{"formula": "gas-phase protolysis Cu(dmap)2 + CH3CH(CH3)OH → Cu(CH3CH(CH3)O)(dmap) + Hdmap", "case": "Hdmap: 1-dimethylamino-2-propanol, dmap: 1-dimethylamino-2-propoxide", "xc": "ωB97X-D3(BJ)", "length of the reacting Cu–O bond in the first reactant [Å]": 1.88, "first-reactant Mayer bond order for the Cu–O bond that undergoes reaction": 1.17, "Cu Hirshfeld charge (first reactant) [e]": 0.57, "second reactant's reacting H–O bond length [Å]": 0.96, "BO_Mayer(H–O) of the reacting bond in reactant 2": 0.98}